We ran r²SCAN+rVV10 on BiS2 (C2/m) and found that its electron mass within layers is 0.44 m_e, its electron density of states mass is 0.85 m_e, its effective density of conduction states at 300 K is 2e+19 per cm³, its distance to the next conduction band is 0.44 eV, its hole mass is 0.39 m_e and its hole mass within layers is 0.28 m_e.

When TlNbOI4 (C2) is calculated with r²SCAN+rVV10, the electron mass within layers is 0.49 m_e, the electron density of states mass is 2.4 m_e, the effective density of conduction states at 300 K is 9.2e+19 per cm³, the distance to the next conduction band is 2.12 eV, the hole mass is 0.64 m_e and the hole mass within layers is 0.55 m_e.

We ran r²SCAN+rVV10 on C8H24La2O20P4 (P-1) and found that its electron mass within layers is 8.6 m_e, its electron density of states mass is 6.1 m_e, its effective density of conduction states at 300 K is 3.7e+20 per cm³, its distance to the next conduction band is 0.08 eV, its hole mass is 41 m_e and its hole mass within layers is 29 m_e.

When MnNaBr4 (C2/c) is calculated with r²SCAN+U+rVV10, the electron mass within layers is 4.0 m_e, the electron density of states mass is 4.6 m_e, the effective density of conduction states at 300 K is 2.4e+20 per cm³, the distance to the next conduction band of its spin is 0.00 eV, the hole mass is 3.4 m_e and the hole mass within layers is 6.6 m_e.

When TiS2Cl2 (C2/m) is calculated with r²SCAN+rVV10, the electron mass within layers is 5.2 m_e, the electron density of states mass is 7.1 m_e, the effective density of conduction states at 300 K is 4.8e+20 per cm³, the distance to the next conduction band is 0.76 eV, the hole mass is 2.8 m_e and the hole mass within layers is 4.4 m_e.

When InSbS4 (P2/m) is calculated with r²SCAN+rVV10, the electron mass within layers is 0.50 m_e, the electron density of states mass is 0.99 m_e, the effective density of conduction states at 300 K is 2.5e+19 per cm³, the distance to the next conduction band is 1.79 eV, the hole mass is 0.81 m_e and the hole mass within layers is 0.60 m_e.

We ran r²SCAN+U+rVV10 on C2H7FeO8P (P21/c) and found that its electron mass within layers is 14 m_e, its electron density of states mass is 9.1 m_e, its effective density of conduction states at 300 K is 6.8e+20 per cm³, its distance to the next conduction band of its spin is 0.01 eV, its distance to the conduction bottom of the other spin is 0.05 eV and its hole density of states mass is 29 m_e.

When CsRbN2H4 (Pm) is calculated with r²SCAN+rVV10, the electron mass within layers is 0.41 m_e, the electron density of states mass is 0.40 m_e, the effective density of conduction states at 300 K is 6.5e+18 per cm³, the distance to the next conduction band is 0.96 eV, the hole mass is 2.5 m_e and the hole mass within layers is 1.7 m_e.

When AuSO4 (P-1) is calculated with r²SCAN+rVV10, the electron mass within layers is 5.5 m_e, the electron density of states mass is 17 m_e, the effective density of conduction states at 300 K is 1.7e+21 per cm³, the distance to the next conduction band is 2.71 eV, the hole mass is 2.9 m_e and the hole mass within layers is 3.0 m_e.

When SiSe2 (P21/c) is calculated with r²SCAN+rVV10, the electron mass within layers is 1.4 m_e, the electron density of states mass is 2.1 m_e, the effective density of conduction states at 300 K is 7.8e+19 per cm³, the distance to the next conduction band is 0.00 eV, the hole mass is 4.4 m_e and the hole mass within layers is 3.9 m_e.

When CaGe2Br6 (C2/m) is calculated with r²SCAN+rVV10, the electron mass within layers is 0.41 m_e, the electron density of states mass is 0.73 m_e, the effective density of conduction states at 300 K is 1.6e+19 per cm³, the distance to the next conduction band is 0.26 eV, the hole mass is 1.5 m_e and the hole mass within layers is 1.6 m_e.

We ran r²SCAN+rVV10 on NpSe2BrCl (P-1) and found that its electron mass within layers is 11 m_e, its electron density of states mass is 6.7 m_e, its effective density of conduction states at 300 K is 4.3e+20 per cm³, its distance to the next conduction band of its spin is 0.01 eV, its hole mass is 25 m_e and its hole mass within layers is 24 m_e.

When hexagonal CsMgPO4·6H2O is calculated with r²SCAN+rVV10, the electron mass within layers is 0.49 m_e, the electron density of states mass is 0.48 m_e, the effective density of conduction states at 300 K is 8.4e+18 per cm³, the distance to the next conduction band is 0.94 eV, the hole mass is 9.5 m_e and the hole density of states mass is 16 m_e.

When ordered GeSe0.5S0.5 (Pmc21) is calculated with r²SCAN+rVV10, the electron mass within layers is 0.85 m_e, the electron density of states mass is 0.96 m_e, the effective density of conduction states at 300 K is 2.3e+19 per cm³, the distance to the next conduction band is 0.07 eV, the hole mass is 1.0 m_e and the hole mass within layers is 1.2 m_e.

We ran r²SCAN+rVV10 on Lu(HSeO3)(SeO3)·2H2O (P212121) and found that its electron mass within layers is 6.0 m_e, its electron density of states mass is 12 m_e, its effective density of conduction states at 300 K is 1e+21 per cm³, its distance to the next conduction band is 0.00 eV, its hole mass is 6.0 m_e and its hole mass within layers is 4.2 m_e.

We ran r²SCAN+rVV10 on GdS2Br2 (P-1) and found that its electron mass within layers is 6.6 m_e, its electron density of states mass is 13 m_e, its effective density of conduction states at 300 K is 1.1e+21 per cm³, its distance to the next conduction band of its spin is 1.19 eV, its hole mass is 29 m_e and its hole mass within layers is 34 m_e.

When MoOF3 (Cm) is calculated with r²SCAN+U+rVV10, the electron mass within layers is 4.8 m_e, the electron density of states mass is 11 m_e, the effective density of conduction states at 300 K is 9.2e+20 per cm³, the distance to the next conduction band of its spin is 0.22 eV, the hole mass is 8.7 m_e and the hole mass within layers is 6.0 m_e.

When MnH2I2 (C2/m) is calculated with r²SCAN+U+rVV10, the electron mass within layers is 0.81 m_e, the electron density of states mass is 2.7 m_e, the effective density of conduction states at 300 K is 1.1e+20 per cm³, the distance to the next conduction band of its spin is 0.72 eV, the distance to the conduction bottom of the other spin is 0.32 eV and the hole mass is 1.9 m_e.

We ran r²SCAN+rVV10 on PdHfSe2 (P21/c) and found that its electron mass within layers is 0.76 m_e, its electron density of states mass is 1.9 m_e, its effective density of conduction states at 300 K is 6.7e+19 per cm³, its distance to the next conduction band is 0.27 eV, its hole mass is 0.63 m_e and its hole mass within layers is 0.63 m_e.

We ran r²SCAN+rVV10 on ScLiCl4 (P2/m) and found that its electron mass within layers is 1.3 m_e, its electron density of states mass is 7.2 m_e, its effective density of conduction states at 300 K is 4.8e+20 per cm³, its distance to the next conduction band is 0.88 eV, its hole mass is 2.1 m_e and its hole mass within layers is 4.0 m_e.

We ran r²SCAN+rVV10 on PtSnS4 (C2/m) and found that its electron mass within layers is 0.58 m_e, its electron density of states mass is 2.3 m_e, its effective density of conduction states at 300 K is 8.9e+19 per cm³, its distance to the next conduction band is 0.63 eV, its hole mass is 0.79 m_e and its hole mass within layers is 1.1 m_e.

When LuPoBr (Pmmn) is calculated with r²SCAN+rVV10, the electron mass within layers is 0.54 m_e, the electron density of states mass is 1.3 m_e, the effective density of conduction states at 300 K is 3.6e+19 per cm³, the distance to the next conduction band is 0.00 eV, the hole mass is 0.36 m_e and the hole mass within layers is 0.25 m_e.

When HgPb2O2I2 (C2/m) is calculated with r²SCAN+rVV10, the electron mass within layers is 0.45 m_e, the electron density of states mass is 0.75 m_e, the effective density of conduction states at 300 K is 1.6e+19 per cm³, the distance to the next conduction band is 1.01 eV, the hole mass is 0.88 m_e and the hole mass within layers is 1.0 m_e.

When Hg3SbBr3 (Pm) is calculated with r²SCAN+rVV10, the electron mass within layers is 0.11 m_e, the electron density of states mass is 0.20 m_e, the effective density of conduction states at 300 K is 2.3e+18 per cm³, the distance to the next conduction band is 0.86 eV, the hole mass is 0.19 m_e and the hole mass within layers is 0.13 m_e.

We ran r²SCAN+rVV10 on C4H14MgN2O10P2 (P21) and found that its electron mass within layers is 21 m_e, its electron density of states mass is 13 m_e, its effective density of conduction states at 300 K is 1.1e+21 per cm³, its distance to the next conduction band is 0.00 eV, its hole mass is 29 m_e and its hole mass within layers is 30 m_e.

We ran r²SCAN+rVV10 on PtSeO3 (C2/m) and found that its electron mass within layers is 0.88 m_e, its electron density of states mass is 1.8 m_e, its effective density of conduction states at 300 K is 5.8e+19 per cm³, its distance to the next conduction band is 1.53 eV, its hole mass is 1.3 m_e and its hole mass within layers is 0.92 m_e.

We ran r²SCAN+U+rVV10 on V6O5F19 (P1) and found that its electron mass within layers is 6.3 m_e, its electron density of states mass is 11 m_e, its effective density of conduction states at 300 K is 9.6e+20 per cm³, its distance to the next conduction band of its spin is 0.03 eV, its hole mass is 19 m_e and its hole mass within layers is 13 m_e.

When Co2TeO3Cl2 (P21/m) is calculated with r²SCAN+U+rVV10, the electron mass within layers is 14 m_e, the electron density of states mass is 17 m_e, the effective density of conduction states at 300 K is 1.7e+21 per cm³, the distance to the next conduction band of its spin is 0.00 eV, the hole mass is 3.1 m_e and the hole mass within layers is 2.6 m_e.

We ran r²SCAN+rVV10 on PbMgAt4 (C2/m) and found that its electron mass within layers is 0.22 m_e, its electron density of states mass is 0.49 m_e, its effective density of conduction states at 300 K is 8.5e+18 per cm³, its distance to the next conduction band is 0.44 eV, its hole mass is 0.74 m_e and its hole mass within layers is 0.64 m_e.

We ran r²SCAN+rVV10 on GdPoAt (Pmmn) and found that its electron mass within layers is 1.0 m_e, its electron density of states mass is 1.9 m_e, its effective density of conduction states at 300 K is 6.6e+19 per cm³, its distance to the next conduction band of its spin is 0.00 eV, its hole mass is 0.56 m_e and its hole mass within layers is 0.37 m_e.

When C12H8N2O4Zn (Fdd2) is calculated with r²SCAN+rVV10, the electron mass within layers is 12 m_e, the electron density of states mass is 18 m_e, the effective density of conduction states at 300 K is 1.9e+21 per cm³, the distance to the next conduction band is 0.00 eV, the hole mass is 13 m_e and the hole mass within layers is 11 m_e.

We ran r²SCAN+rVV10 on PSe2 (C2/m) and found that its electron mass within layers is 0.25 m_e, its electron density of states mass is 0.69 m_e, its effective density of conduction states at 300 K is 1.4e+19 per cm³, its distance to the next conduction band is 0.32 eV, its hole mass is 0.25 m_e and its hole mass within layers is 0.17 m_e.